Simulation summary

* trigonal NaLiV2S4 in P-3m1, at the lattice parameters of NaLiTa2S4: HSE06 electron effective mass m* 0.45 m0
* orthorhombic PdSnS in Pca2_1: LAK (remark: doubtful) electron effective mass m* 0.18 m0
* monoclinic Ag2CdSiS2Se2 in C2, -1.6% (001) biaxial strain: PBEsol electron effective mass m* 0.13 m0
* orthorhombic AgCNTe in Pnnm: LDA electron effective mass m* 0.41 m0
* ScBN2 in P3m1: PBEsol (remark: doubtful) electron effective mass m* 0.94 m0
* rhombohedral InAsF6 in R-3: mBEEF electron effective mass m* 0.84 m0
* monoclinic Sr6As3P in Cm: LDA electron effective mass m* 0.16 m0
* orthorhombic Rb4O8ICl3 in Imm2, -2% uniaxial strain parallel to [010]: r²SCAN electron effective mass m* 0.94 m0
* rhombohedral In2Ga3Al2P7 in R3m, +1.5% uniaxial strain parallel to [1-100]: r²SCAN (remark: doubtful) electron effective mass m* 0.16 m0
* rhombohedral Mg4CdSe2Te3 in R3m: HSE06 electron effective mass m* 0.20 m0
* K2AuCuSe2 in C2/m, +0.75% biaxial strain in the (010) plane: PBEsol electron effective mass m* 0.33 m0
* cubic SrGeH6 in Fm-3m: rev-vdW-DF2 electron effective mass m* 0.37 m0
* triclinic Cd2Be4Se3S3 in P1: PBEsol (remark: doubtful) electron effective mass m* 0.42 m0
* orthorhombic C4H5NO3 in P2_12_12_1, at 4 GPa: r2SCAN+D3(BJ) (remark: doubtful) electron effective mass m* 4.62 m0
* AlTiTaO6 in P42nm: PBEsol electron effective mass m* 1.25 m0
* monoclinic Cu6V2S4TeSe3 in Cm, +0.5% (001) biaxial strain: PBEsol (remark: doubtful) electron effective mass m* 1.45 m0
* hexagonal Xe in P6_3/mmc: SG4 electron effective mass m* 0.47 m0
* BeBr2 in Ibam: LDA+SOC electron effective mass m* 0.32 m0
* fcc Kr in Fm-3m: rSCAN electron effective mass m* 0.47 m0 [experiment: electron mass = 0.5 m_e (solid, from Wannier series of methyl iodide impurity, impurity absorption spectra)]
* triclinic C14H12O8S4 in P-1, +1.2% uniaxial strain parallel to [100]: r2SCAN+D3(BJ) (remark: doubtful: the result may have an error that comes from the set-up or the analysis) electron effective mass m* 3.27 m0
* monoclinic LuBiH2O2S2 in Pm, at the lattice parameters of YLuH2O2S2: r²SCAN electron effective mass m* 0.40 m0
* triclinic C6H8N10O10 in P-1, at 1.5 GPa: rVV10 electron effective mass m* 3.74 m0
* cubic double perovskite ScPb2TaO6, at 12 GPa: PBEsol electron effective mass m* 0.25 m0
* CuCoSnS4 in Imma: r2SCAN+rVV10 electron effective mass m* 0.64 m0
* rhombohedral B2PAs in R3m, +1.2% (10-10) biaxial strain: GFN1-xTB (tight binding) electron effective mass m* 0.41 m0
* rhombohedral LaLuAl2O6 in R32: r²SCAN electron effective mass m* 1.48 m0
* Cs2PbF6 in Fm-3m: HSE06 electron effective mass m* 1.04 m0
* Mg2Zn3SeSTe3 in C2221: r²SCAN electron effective mass m* 0.18 m0
* SiO2 in P21, +4.5% shear strain between [100] and [010]: r²SCAN electron effective mass m* 0.55 m0 [experiment: SiO2 (amorphous): electron mass = 0.5 m_e (film, tunnelling effective mass, thermally grown thin oxide, Fowler-Nordheim tunnelling)]
* tetragonal CO2 in P4_2/mnm, at 8 GPa: HSE06+D3 electron effective mass m* 0.77 m0
* tetragonal RbMgCuTe2 in I-4m2, +2% uniaxial strain parallel to [110]: PBEsol electron effective mass m* 0.16 m0
* WMoAs2Br2 in P3m1, -2% biaxial strain in the (0001) plane: vdW-DF electron effective mass m* 0.45 m0